When the gas-phase oxygen transfer Mo(EtCp)2 + N2O → MoO(EtCp)2 + N2 is calculated with ωB97M-V//ωB97X-D3(BJ) (remark: this method missed its lab check on activation energies; a far lower saddle may exist), the enthalpy of activation at 298 K (triplet pathway, from separated reactants) is -16.3 kJ mol⁻¹. When O_i point defect near the interface of a-ZrO₂ on a-Al₂O₃ (5.1 Å into the amorphous Al2O3 from interface 2, bonded to 2 O at charge +2, bonded to 3 Al at charge -2) is calculated with TASK (remark: one site in one model; the defect moves or rebonds away from this site; its depth differs with its charge; the same calculation in HSE06 missed its lab check), the effective Hubbard correlation energy U of the defect at charge +1 is -0.32 eV and the effective Hubbard correlation energy U of the defect at charge 0 is 0.98 eV.